The reaction Si-CH3 + NH3 → Si-NH2 + CH4 of one molecule with one Si-CH3 bond in porous organosilicate glass (SiCOH) with two methyl groups to three Si (modelled as Si27C18O45H54) (at one 1.83 Å bond picked as typical, with the attacked Si bonded to 3 O and 1 C, and the leaving C to 3 H and 1 Si at angles of 110°, 110° and 112° to the bond) was studied in r2SCAN+rVV10 (remark: the glass is a bond-switching model), where its zero-point correction to the energy of the molecule beside the bond before it reacts (relative to the free gas and the empty glass) equals 0.05 eV, its zero-point correction to the transition-state energy (relative to the free gas and the empty glass) equals -0.06 eV and its zero-point correction to the reaction energy (from the free gas and the empty glass, with the by-product removed to the gas) equals 0.00 eV.